Calculated properties

α-cristobalite SiO2(101) with 4.9 NH2 per nm², reaction N-H* + HfCp(NMe2)3 → N-Hf(NMe2)3* + CpH (HfCp(NMe2)3 = (cyclopentadienyl)tris(dimethylamido)hafnium), 1.63 nm² cell / HSE06-D3(BJ)//r2SCAN+rVV10 (remark: r2SCAN+rVV10 missed its lab check on barriers; a higher saddle may lie on the way; a lower path may exist; the slab has a lower form; the surface is metastable, as it has a lower form) / activation barrier relative to the adsorbed state: 1.74 eV / E_TS relative to the separated reactants: 0.79 eV